Within harmonic transition-state theory on rev-vdW-DF2, the reaction CH$_{3}$C(C)C(CH)CH$_{3}$* → CH$_{3}$C(C)C(C)CH$_{3}$* + H* on Ru/Si-terminated CsCl-type RuSi(110) (remark: this method missed its lab check on barriers) is found to have a log10 of the forward rate constant in s⁻¹ (200 °C) of 10.4, a log10 of the forward rate constant in s⁻¹ (300 °C) of 10.9, a log10 of the forward rate constant in s⁻¹ (400 °C) of 11.3 and a log10 of the backward rate constant in s⁻¹ (300 °C, per site at unit coverages) of 9.6.
Within r2SCAN-D4//ωB97X-D3(BJ), the gas-phase ion-pair formation e⁻ + TaCl5(thf) → TaCl4(thf)⁺ + Cl⁻ + e⁻ (thf: tetrahydrofuran) (remark: not checked against measurements) is found to have a thermochemical threshold energy at 0 K of 6.55 eV.